Calculated properties

- hexagonal Fe₅Si₃ (P6₃/mcm, No. 193), tungsten substituting for iron (15-fold site), 1 out of 20: optPBE-vdW D(E) averaged from about 0.4 eV below to about 0.4 eV above E_F 0.880 states/eV per atom, spin polarisation near the Fermi level -26.37 %, net magnetic moment of the simulation cell (spin only) 25.23 μ_B, maximum site-projected spin moment 1.774 μ_B
- Sr2TiAlO6 (Fm-3m), Y substituting for Sr, 1 in 8: v2-sregTM D(E) averaged from about 0.4 eV below to about 0.4 eV above E_F 0.379 states/eV per atom